- IrSr₂O₅ [Pnma], (100) surface, terminated by half a layer of O over Sr, O and SrIrO₂, from the bulk band edges: r2SCAN electron affinity (EA) 4.01 eV
- PtCu₂Er₂Ba₃O₁₀ [C2/m], (001) surface, terminated by half a layer of O over Cu, ErO₂, Ba, ErO₂, Cu, 2 O and O, from the bulk band edges: r2SCAN (remark: 4f levels left out) electron affinity (EA) 3.80 eV
- monoclinic W₂YKO₈, (22-1) surface, terminated by O over KWO, from the bulk band edges: r2SCAN electron affinity (EA) 3.08 eV
- Ba3Hf2S7 [I4/mmm], (100) surface, ending in Ba3Hf2S7 over Ba3Hf2S7, from the bulk band edges: HSE06 electron affinity (EA) 3.80 eV
- Cu2MgIn2S5 [Cm], (20-1) surface, ending in half a plane of Cu over S, from the bulk band edges: r2SCAN electron affinity (EA) 5.26 eV
- AgMg2InTe4 [I-42m], (110) surface, ending in AgInTe2 over Mg2Te2, from the bulk band edges: r²SCAN+rVV10 electron affinity (EA) 4.05 eV
- trigonal BiF₃, (10-10) surface, terminated by F over BiF, F, F and BiF, from the bulk band edges: r2SCAN electron affinity (EA) 2.00 eV
- InBiBa₂Se₅ [Cmc2₁], (100) surface, terminated by InBiBa2Se5 over InBiBa2Se5, from the bulk band edges: HSE06 electron affinity (EA) 3.34 eV
- thortveitite-type Mn₂P₂O₇, (11-1) surface, terminated by half a layer of O over O and Mn, from the bulk band edges: r²SCAN+U electron affinity (EA) 2.46 eV
- ordered SnTe₀.₂Se₀.₈ [I4], (100) surface, terminated by half a layer of SnTe over SnSe, from the bulk band edges: HSE06 electron affinity (EA) 3.83 eV
- AlYO₃ perovskite, (100) surface, terminated by 2 O over Y, from the bulk band edges: r2SCAN electron affinity (EA) 0.79 eV
- Ba2SrO3 [P-3m1], (10-11) surface, ending in half a plane of O over Ba, O and Sr, from the bulk band edges: r2SCAN electron affinity (EA) 0.83 eV
- Ba4Ge3S9Cl2 [P63], (10-10) surface, ending in S (out of BaS) over half a plane of Cl, Ba (out of BaS) and S, from the bulk band edges: HSE06 electron affinity (EA) 3.52 eV
- ordered Mg₀.₂₅Zn₀.₇₅F₂ [Cm], (110) surface, terminated by F over F and Mg, from the bulk band edges: HSE06 electron affinity (EA) 2.95 eV
- GeF₃ [Fm-3m], (210) surface, terminated by F over F and Ge₂F₂, from the bulk band edges: r2SCAN electron affinity (EA) 4.07 eV
- RuCoSrO₆ [P312], (10-11) surface, terminated by half a layer of O over 2 O and Ru, from the bulk band edges: HSE06 electron affinity (EA) 6.10 eV
- W₂YLiO₈ [P2/c], (010) surface, terminated by 4 O over Y, from the bulk band edges: HSE06 electron affinity (EA) 3.46 eV
- Gd3Y13O24 [C2], (110) surface, ending in Y over GdY2O6, from the bulk band edges: r2SCAN electron affinity (EA) 0.55 eV
- Hg(NO3)I [Pnma], (013) surface, ending in half a plane of I over half a plane of O, half a plane of O, half a plane of N, half a plane of O, half a plane of Hg, half a plane of Hg, half a plane of O, half a plane of N, half a plane of O, half a plane of O, half a plane of I and I, from the bulk band edges: r²SCAN+rVV10 electron affinity (EA) 4.49 eV
- Zr₃PbO₈ [I-42m], (001) surface, terminated by 2 O over 2 Zr, from the bulk band edges: HSE06 electron affinity (EA) 5.15 eV
- GdBi2O4I [P4/mmm], (102) surface, ending in O over O and GdBi2I, from the bulk band edges: r2SCAN electron affinity (EA) 4.08 eV
- GaBa₃S₄Br [Pnma], (011) surface, terminated by Br over Ba, from the bulk band edges: HSE06 electron affinity (EA) 0.89 eV
- SnPbTe₂ [R-3m], (10-14) surface, terminated by SnPbTe2 over SnPbTe2, from the bulk band edges: r²SCAN+rVV10 electron affinity (EA) 3.85 eV
- C₁₄H₁₈O₁₂S₂Zn [P-1], (021) surface, terminated by H (out of C₂HO₃) over H (out of 3 H), O, 3 H, 2 H (out of 3 H), C₂O₃ (out of C₂HO₃) and C₂HO, from the bulk band edges: r²SCAN+rVV10 electron affinity (EA) 3.19 eV
- Sn₂CdBeAs₄ [I-4], (121) surface, terminated by half a layer of As over Sn, from the bulk band edges: r²SCAN+rVV10 electron affinity (EA) 4.28 eV
- alpha-NbO2 [I41/a], (110) surface, ending in O over O and Nb, from the bulk band edges: r2SCAN electron affinity (EA) 4.46 eV
- α-BaZrP₂O₈ [C2/m], (100) surface, terminated by O over O and P, from the bulk band edges: HSE06 electron affinity (EA) 4.32 eV
- GaLaSrS₄ [P2₁/m], (001) surface, terminated by Sr over S, from the bulk band edges: HSE06 electron affinity (EA) 1.69 eV
- RhBO₃ [R-3c], (10-11) surface, terminated by half a layer of BO over O, from the bulk band edges: HSE06 electron affinity (EA) 4.04 eV
- MgTe₂O₅ [Pbcn], (001) surface, terminated by Te over O, from the bulk band edges: r2SCAN electron affinity (EA) 1.98 eV
- MgCdTe2 [I-42d], (001) surface, ending in Cd (out of MgCd) over 2 Te, from the bulk band edges: HSE06 electron affinity (EA) 3.44 eV
- MnCa₃N₃ [Cmcm], (001) surface, terminated by MnCa3N3 over MnCa3N3, from the bulk band edges: HSE06 electron affinity (EA) 2.47 eV